Calculated properties

With r2SCAN+rVV10, we obtain for ZrCl₄ adsorbed on AlN(101̄0) with one NH₂ on each top Al and one H on each top N (coverage 1.08 per nm², intact) a minimum Zr-N distance between adsorbate Zr and surface N of 2.36 Å, a smallest H-acceptor separation among surface-donated N-H···Cl hydrogen bonds of 2.41 Å and a largest Zr-Cl bond length change upon adsorption of 0.133 Å.